Calculated properties

Ag₂CdGeTe₄ in I4̄, temperature: 900, bands: hse06, carriers: holes, doping: 19 by strained cells' levels (r²SCAN, without spin-orbit coupling) -> valence-band deformation potential 2.8 eV
AgZn2BO4 in I-42m by strained cells' levels (r²SCAN, without spin-orbit coupling) -> valence-band deformation potential 2.5 eV